Computed values

r2SCAN meta-GGA gives InSnF5 (Immm) (remark: doubtful) a directionally averaged hole effective mass (harmonic mean) of 1.945 m_0.
r2SCAN+D3(BJ) predicts that Li6YLuP4 (C2/m) has a directionally averaged hole effective mass (harmonic mean) of 0.321 m_0.
DFT (PBEsol) gives Al8P7As (P3m1) a directionally averaged hole effective mass (harmonic mean) of 0.407 m_0, an arithmetic mean of the Voigt and Reuss shear moduli of 43.17 GPa, a polycrystalline Young's modulus (Hill) of 110.7 GPa, a single-crystal elastic constant C11 of 148.8 GPa and a single-crystal elastic constant C12 of 59.77 GPa.
r2SCAN meta-GGA predicts that CdMg3SeTe3 (P3m1) has a directionally averaged hole effective mass (harmonic mean) of 0.407 m_0.
r2SCAN meta-GGA gives Be2Cd3STe4 (R3m) a directionally averaged hole effective mass (harmonic mean) of 0.280 m_0.
DFT (PBEsol) gives Al4SiGe3O14 (R-3m) a directionally averaged hole effective mass (harmonic mean) of 1.084 m_0, an arithmetic mean of the Voigt and Reuss shear moduli of 65.49 GPa, a polycrystalline Young's modulus (Hill) of 179.6 GPa, a single-crystal elastic constant C11 of 321.4 GPa and a single-crystal elastic constant C12 of 139.5 GPa.
DFT (PBEsol) gives ScNbO4 (scandium orthoniobate) (C2/c) (remark: doubtful) a directionally averaged hole effective mass (harmonic mean) of 2.258 m_0.
DFT (PBEsol) gives Mg4Cd2Te3S3 (P1) a directionally averaged hole effective mass (harmonic mean) of 0.466 m_0, an arithmetic mean of the Voigt and Reuss shear moduli of 14.62 GPa, a polycrystalline Young's modulus (Hill) of 39.71 GPa, a Voigt-Reuss-Hill Poisson ratio ν_VRH of 0.358 and a longitudinal sound velocity vl (polycrystalline) of 4.082 km s⁻¹.
HSE06 hybrid DFT predicts that MgZn3TeS2Se (Amm2) has a directionally averaged hole effective mass (harmonic mean) of 0.433 m_0, an arithmetic mean of the Voigt and Reuss shear moduli of 25.26 GPa, a polycrystalline Young's modulus (Hill) of 66.11 GPa, a highest Γ-point phonon frequency of the simulation cell of 365.8 1/cm, a mixing energy relative to MgZn3S3Se and MgZn3Te3Se in the Amm2 structure of 57.52 meV per atom and a Voigt-Reuss-Hill Poisson ratio ν_VRH of 0.309.
DFT-LDA gives LiBeP (P4/nmm) (uniaxial [001] strain of -0.75%) a directionally averaged hole effective mass (harmonic mean) of 0.354 m_0.
r2SCAN meta-GGA predicts that In2Al2P3Sb (Pmm2) (remark: doubtful) has a directionally averaged hole effective mass (harmonic mean) of 0.340 m_0.
DFT (PBEsol) gives MgCdHgS3 (Cm) a directionally averaged hole effective mass (harmonic mean) of 0.339 m_0, an arithmetic mean of the Voigt and Reuss shear moduli of 16.99 GPa, a polycrystalline Young's modulus (Hill) of 46.54 GPa, a Voigt-Reuss-Hill Poisson ratio ν_VRH of 0.369 and a longitudinal sound velocity vl (polycrystalline) of 4.063 km s⁻¹.
r2SCAN meta-GGA gives KLu2F7 (Cmmm) (remark: doubtful) a directionally averaged hole effective mass (harmonic mean) of 4.432 m_0.
DFT (PBEsol) gives SrAg2S2 (I4/mmm) (remark: doubtful) a directionally averaged hole effective mass (harmonic mean) of 0.563 m_0.
TASK gives Mg2Zn3Se3S2 (Cm) a directionally averaged hole effective mass (harmonic mean) of 0.543 m_0.
r2SCAN meta-GGA gives Ca4AsS2Cl (I4/mmm) a directionally averaged hole effective mass (harmonic mean) of 0.565 m_0.
WC predicts that CsCdClBr2 (P21/m) (remark: doubtful) has a directionally averaged hole effective mass (harmonic mean) of 4.375 m_0.
DFT (PBEsol) predicts that InGa5P3As3 (P3m1) (remark: doubtful: the gap is so narrow that the bands may be inverted) has a directionally averaged hole effective mass (harmonic mean) of 0.176 m_0.
AK13 predicts that Ga7P3As2Sb2 (R3m) (remark: doubtful: the gap is so narrow that the bands may be inverted) has a directionally averaged hole effective mass (harmonic mean) of 0.216 m_0.
SCAN+rVV10 gives NaAlGeO4 (I-4) (remark: doubtful) a directionally averaged hole effective mass (harmonic mean) of 3.073 m_0.
DFT (PBEsol) predicts that CaGeF6 (R-3m) has a directionally averaged hole effective mass (harmonic mean) of 2.621 m_0 and a total energy with respect to the R-3 structure of 82.82 meV per atom.
DFT (PBEsol) predicts that Al2CS (P-4m2) has a directionally averaged hole effective mass (harmonic mean) of 0.453 m_0, an arithmetic mean of the Voigt and Reuss shear moduli of 66.45 GPa, a polycrystalline Young's modulus (Hill) of 167.8 GPa, a single-crystal elastic constant C11 of 245.7 GPa and a single-crystal elastic constant C12 of 26.11 GPa.
EV93 gives Mg2YSbO6 (R-3) a directionally averaged hole effective mass (harmonic mean) of 2.123 m_0.
r2SCAN meta-GGA predicts that CdAsS2Br (C2/m) has a directionally averaged hole effective mass (harmonic mean) of 0.843 m_0.